DFT results

Within G0W0@r2SCAN, cubic double perovskite Ba2O6WZn is found to have a calculated Eg,dir − Eg (G0W0, no excitonic effects) of 0.06 eV.
monoclinic AgCdGaTe3 (Cm) was studied in r2SCAN+rVV10, where its shear modulus μ equals 15 GPa and its Young's modulus equals 41 GPa.
Within the RPA on the spins' coupling (on r2SCAN+U's orbitals), NaYMnWO6 (P21) is found to have a RPA ferromagnetic stabilization energy of -7 meV per magnetic atom.
cubic GaMn2Ru was studied in DFT (r2SCAN), where its total magnetic moment per atom equals 0.00 μB/atom. In the lab, GaMn2Ru (C1b, F-43m) shows a saturation moment per atom of 0.1 μB (cubic film).